{"formula": "silanol-terminated SiO2 (α-cristobalite, (101) face) with 4.9 single ≡Si–OH sites per nm²", "case": "C atom (in C7H15N2, which has no bond to the surface; bonded to H and 2 C) of reacted N,N'-dimethyl-2,4-pentanediimine (enamine) (turned into C7H15N2 (with H from the slab, with no bond to the surface)), 0.61 nm⁻² coverage", "xc": "r2SCAN ΔSCF on r2SCAN+rVV10 geometries", "remark": "its lab check passed, but had no case like this; other products may be lower", "C 1s XPS peak position on a binding-energy scale zeroed at the adsorbate-free surface's vacuum level and calibrated with one measured line [eV]": 290.12}